First-principles data

Crystal; Space group; Case; Functional; Remark; Energy of substitution [eV]
TiNiAl5; #160; Zr on the Ti site (Zr_Ti), 1-in-4 replacement; DFT (LDA); doubtful: it includes the strain energy of another functional's geometry; 0.20
Ti6PtSn; #200; Au on the Pt site (Au_Pt), 1-in-4 replacement; PBEsol+SOC; doubtful: it includes the strain energy of another functional's geometry; 0.78